DFT results

| Crystal | Space group | Functional | ΔEf [eV atom⁻¹] |
|---|---|---|---|
| Hf₃ZrO₈ | Pmm2, #25 | PBEsol | -3.62 |
| CuNiSe₂ | P3m1, #156 | PBE | -0.14 |